Simulation summary

Q: What does r2SCAN give for a neutral Cu vacancy (VCu) (8-fold site) in Cu₃Ta (P4/mmm) (32-atom host supercell)?
A: The average outward displacement of the defect's nearest neighbors is -0.095 angstrom and the maximum displacement of a host atom from its unrelaxed position is 0.095 angstrom.